DFT results

PET-OMAD-S (machine-learned potential) gives ordered Sn₀.₂₅Ge₀.₆₂₅Si₀.₁₂₅ (I4̄2m) a volume per atom of 25.1 A^3/atom.

PBEsol gives the Mn-Au-Zn compound MnAuZn₂ (P4/mmm) a volume per atom of 14.1 A^3/atom.

PBEsol gives ordered Sc₀.₅In₀.₅N (Pmm2) a volume per atom of 11.9 A^3/atom.

PET-MAD-S 1.6 (machine-learned potential) gives the strontium calcium titanium oxide Sr₂CaTi₂O₇ (I4mm) ((100)-plane biaxial strain: +0.75%) a volume per atom of 12.7 A^3/atom.